We ran LAK ΔSCF on r2SCAN geometries on a Pt atom (bonded to 9 Pt at 2.69 to 2.92 Å and 2 Hf at 2.98 to 3.46 Å; in the electrode's outer plane) in a stack of metal-insulator-metal structure with Pt(111) electrodes and an amorphous HfO2 dielectric (remark: atoms' shifts narrowly missed their lab check; one small model of the interface; the stack has a lower, rebuilt form) and found that its relative Pt 4f binding energy (mean line inside the electrode set to zero) is -0.06 eV.

When a Pt atom (bonded to 1 O at 2.10 Å and 9 Pt at 2.72 to 2.88 Å; in the electrode's outer plane) in a stack of metal-insulator-metal structure with Pt(111) electrodes and an amorphous ZrO2 dielectric is calculated with PBEsol ΔSCF on r2SCAN geometries (remark: atoms' shifts narrowly missed their lab check; one small model of the interface), the relative Pt 4f binding energy (mean line inside the electrode set to zero) is 0.38 eV, the initial-state Pt 4f CLS (vs. electrode interior average) is 0.21 eV and the Pt 4f final-state shift (screening part only) relative to the electrode-interior mean is 0.17 eV.

We ran LAK ΔSCF on r2SCAN geometries on a Pt atom (bonded to 1 O at 2.08 Å and 9 Pt at 2.72 to 2.98 Å; in the electrode's outer plane) in a stack of metal-insulator-metal structure with Pt(111) electrodes and an amorphous Al2O3 dielectric (remark: atoms' shifts narrowly missed their lab check; one small model of the interface) and found that its relative Pt 4f binding energy (mean line inside the electrode set to zero) is 0.19 eV.